DFT results

At the HSE06 ΔSCF on r2SCAN+rVV10 geometries level, an O atom (in C4H10AlO4; bonded to 2 O) of the adsorbed product of the step O-AlMe(OiPr)* + O3 → O-AlMe(OCMe2-OOOH)* (earlier: AlMe2(OiPr) monomer binds at O-H and loses Me as CH4) on α-cristobalite SiO$_2$(101) surface with 4.9 single silanol groups per nm² (θ = 0.61 nm⁻²) (remark: its lab check passed, but had no case like this; the product may have lower forms; less sure, as electrons probably drifted into a level that the hole pulls down) shows a binding energy E$_b$ of the oxygen 1s level with respect to the vacuum level of the surface without adsorbates (calibrated to one measured line) of 540.42 eV and a ΔE$_B$(O 1s) relative to the substrate line of 2.47 eV.